First-principles data

crystal & space group & case & theory & remark & result \\
\hline
La2Cu2O5 & Pbam & (010) surface, 15.6 Å film & DFT (PBEsol) & - & electronic DOS in a window of about ±0.2 eV centered on the Fermi energy 0.320 states/eV per atom \\
MgYAuAg & - & (110)-cut slab, roughly 7 Å in thickness, outermost Ag sites occupied by In & HSEsol & - & electronic DOS in a window of about ±0.2 eV centered on the Fermi energy 0.474 states/eV per atom \\
Mg3Ir2RhIn3 & P-62m & - & r2SCAN meta-GGA & - & electronic DOS in a window of about ±0.2 eV centered on the Fermi energy 0.367 states/eV per atom \\
SrPd$_{2}$Al & No. 59 & - & mBEEF & - & electronic DOS in a window of about ±0.2 eV centered on the Fermi energy 0.322 states/eV per atom \\
CaAuIn$_{2}$ & No. 63 & - & HISS+SOC & doubtful & electronic DOS in a window of about ±0.2 eV centered on the Fermi energy 0.262 states/eV per atom \\
Y$_{2}$Hf$_{2}$N$_{3}$ (010) surface & No. 12 & 8.4 Å thin film & HSE06 hybrid DFT & - & electronic DOS in a window of about ±0.2 eV centered on the Fermi energy 0.369 states/eV per atom \\
IrIn2O6 & Pnnm & (100) surface, 10.0 Å film & DFT (PBEsol) & - & electronic DOS in a window of about ±0.2 eV centered on the Fermi energy 0.623 states/eV per atom \\
Co2Pt2Ni7 & C2/m & (110) surface, 9.7 Å film & DFT (PBEsol) & - & electronic DOS in a window of about ±0.2 eV centered on the Fermi energy 1.369 states/eV per atom; spin polarization near the Fermi level -68.36 %; largest on-site spin moment 2.031 Bohr magnetons \\
SrMgAg$_{2}$In$_{2}$ (10-10) surface & No. 164 & 12.3 Å thin film & HSE06 hybrid DFT & - & electronic DOS in a window of about ±0.2 eV centered on the Fermi energy 0.464 states/eV per atom \\
Hf$_{3}$Si$_{2}$ & - & (101)-cut slab, roughly 8 Å in thickness, outermost Hf sites occupied by Ta & r2SCAN meta-GGA & - & electronic DOS in a window of about ±0.2 eV centered on the Fermi energy 0.648 states/eV per atom \\
Mo2GaC & R3m & - & DFT (PBEsol) & - & electronic DOS in a window of about ±0.2 eV centered on the Fermi energy 0.521 states/eV per atom; avg. Fermi velocity v$_{F}$ 4.605 10⁵ m/s \\
Li$_{2}$RuBr$_{6}$ & No. 162 & - & OFR2 & - & electronic DOS in a window of about ±0.2 eV centered on the Fermi energy 0.599 states/eV per atom; spin polarization near the Fermi level -99.78 %; largest on-site spin moment 1.350 Bohr magnetons \\
CaPtAs (11-20) surface & No. 187 & 8.4 Å thin film & HSE06 hybrid DFT & - & electronic DOS in a window of about ±0.2 eV centered on the Fermi energy 0.395 states/eV per atom \\
Mg$_{4}$La$_{5}$Al (110) surface & No. 123 & 5.5 Å thin film & r2SCAN+SOC & - & electronic DOS in a window of about ±0.2 eV centered on the Fermi energy 1.373 states/eV per atom \\
RhCo & No. 99 & - & DFT (PBEsol) & - & electronic DOS in a window of about ±0.2 eV centered on the Fermi energy 1.419 states/eV per atom; spin polarization near the Fermi level -6.97 %; shear modulus (VRH average) 134.8 GPa; E$_{Hill}$ 341.4 GPa; second-order elastic constant C$_{11}$ 452.5 GPa; second-order elastic constant C$_{12}$ 105.7 GPa \\
FeNiSe$_{4}$ & No. 12 & ultrathin sheet, 1-layer-thick film & rVV10 & - & electronic DOS in a window of about ±0.2 eV centered on the Fermi energy 0.474 states/eV per atom; spin polarization near the Fermi level -48.33 %; largest on-site spin moment 1.605 Bohr magnetons \\